First-principles data

With hybrid DFT (HSE06), we obtain for rhombohedral C18H48Ge5 [R3] a calculated band gap of 5.6 eV.